Computed values

r²SCAN+D3(BJ)+SOC run on orthorhombic K3Na6As2P (Immm), under biaxial strain of -1.5% in the (010) plane finished: calculated VBM–CBM gap = 1.29 eV
r²SCAN+rVV10 run on monoclinic NiCuAg3 (Cm), P = 8 GPa finished: calculated VBM–CBM gap = 0.00 eV
ωB97X run on orthorhombic RbCa2Cl5 (Immm), P = 3 GPa finished: calculated VBM–CBM gap = 11.40 eV
PBEsol run on orthorhombic Cd2HgZnSe2S2 (Pmm2) finished: calculated VBM–CBM gap = 0.36 eV
HISS run on rhombohedral LaScS2 (R-3m) finished: calculated VBM–CBM gap = 0.00 eV
HSE06 run on CuV2O6 (P-1) finished: calculated VBM–CBM gap = 3.50 eV
HSE06 run on trigonal MoRuIrO6 (P3m1), under biaxial strain of +1% in the (0001) plane finished: calculated VBM–CBM gap = 0.00 eV
HISS run on tetragonal BaTiN2 (P4/nmm) finished: calculated VBM–CBM gap = 2.43 eV
PBEsol run on monoclinic Sc2In3AlN6 (C2/m) finished: calculated VBM–CBM gap = 1.83 eV
HISS run on monoclinic Mg3La2 (C2/m) finished: calculated VBM–CBM gap = 0.00 eV
r²SCAN run on tetragonal potassium oxide (K2O) (P42/mnm) finished: calculated VBM–CBM gap = 0.97 eV
PBEsol run on tetragonal CuAgCoBr4 (I-4), uniaxial strain ε = -1.5% along [110] finished: calculated VBM–CBM gap = 0.45 eV